Substitutional Cu on the Zn site at the S-core 30° Shockley partial in cubic ZnS (space group F-43m, cubic) (Burgers vector 1/6⟨112⟩, line along ⟨110⟩, glide plane (111), core structure: glide set, unreconstructed, one defect per 15.2 Å of line) was studied in DFT (r2SCAN), where its nearest-neighbor distance of Cu at the dislocation core, charge state +1 equals 2.26 angstrom, its Löwdin charge on Cu at the dislocation core in charge state +1 equals 0.65 e, its distance r from the core center, most stable site, charge state +1 equals 2.8 angstrom and its excess Voronoi volume of its most stable site in the clean dislocation core, for charge state +1 equals -0.4 %.

Cu_In at the perfect screw dislocation in cubic InP (space group F-43m, cubic) (Burgers vector 1/2⟨110⟩, line along ⟨110⟩, core structure: glide set, reconstructed with a double period, one defect per 16.7 Å of line) was studied in DFT (r2SCAN), where its nearest-neighbor distance of Cu at the dislocation core, charge state 0 equals 2.22 angstrom, its Löwdin charge on Cu at the dislocation core in charge state 0 equals 0.69 e, its distance r from the core center, most stable site, charge state 0 equals 1.9 angstrom and its excess Voronoi volume of its most stable site in the clean dislocation core, for charge state 0 equals 10.8 %.